Within transition-state theory with Eckart tunneling on PBE0-D3(BJ)//ωB97X-D3(BJ), the gas-phase reaction RuCp2 + C6H5OH → Ru(OC6H5)Cp + CpH (second reactant: a molecular model of a phenolic hydroxyl; surface modeled: an oxidised carbon mask, or a resist) (remark: not checked against measurements) is found to have a log10 of the rate constant in cm³ molecule⁻¹ s⁻¹ (100 °C, high-pressure limit) of -40.2, a log10 of the rate constant in cm³ molecule⁻¹ s⁻¹ (200 °C, high-pressure limit) of -34.1, a log10 of the rate constant in cm³ molecule⁻¹ s⁻¹ (300 °C, high-pressure limit) of -30.7 and a log10 of the rate constant in cm³ molecule⁻¹ s⁻¹ (400 °C, high-pressure limit) of -28.2.